## PtPd2Al in Fmmm
optB86b-vdW results
calculated band gap: 0.00 eV

## orthorhombic MgCd₂Hg₂Se₅ in C222₁
B3PW91 results
calculated band gap: 1.32 eV

## tetragonal NiAu₃In in I4mm, -2% biaxial strain in the (100) plane
PBEsol results
calculated band gap: 0.00 eV

## monoclinic NbMoW₅ in Cm, -1.5% biaxial strain in the (001) plane
PBEsol results
remark: doubtful: it relaxed to a cell whose proportions differ from the given one's by over 8%
calculated band gap: 0.00 eV

## tetragonal La₂CdZnAs₂O₂ in P4̄m2
sX-LDA results
calculated band gap: 1.50 eV

## NdPd2Pb2 in I4/mmm
r2SCAN results
remark: not the ground state
calculated band gap: 0.00 eV

## AuSi4P2 in C2/m
HSE06 results
calculated band gap: 0.00 eV

## triclinic Co₂PdPtNi₅ in P1̄, P-1 order with 100% unlike pairs
HSE06 results
calculated band gap: 0.00 eV

## tetragonal Ta₆VRu in I4/mmm
PBEsol+DMFT results
calculated band gap: 0.00 eV

## Pt9AlSn2 in P4/mmm
SCAN results
calculated band gap: 0.00 eV

## WCrO₆, nanosheet
HSE06 results
calculated band gap: 2.07 eV

## orthorhombic Sr₂Cu₃O₅ in Cmmm, +2% biaxial strain in the (010) plane, other dimensions held
PBEsol results
calculated band gap: 0.00 eV

## LaLuS3 in Pnma
sX-LDA results
calculated band gap: 2.95 eV

## C6H6Ga2F2O4 in P-1
ωB97X results
calculated band gap: 9.53 eV

## monoclinic NiSi₂P₃ in Cm, Imm2 order
HSE06 results
calculated band gap: 0.00 eV

## ScTaCoSi2 in C2/m, +1% biaxial strain in the (010) plane
MS-B86bl results
calculated band gap: 0.00 eV